compound  symmetry  theory  computed minimum direct band gap [eV]
Cu2P2SeS  Cc  DFT-HSE06  1.74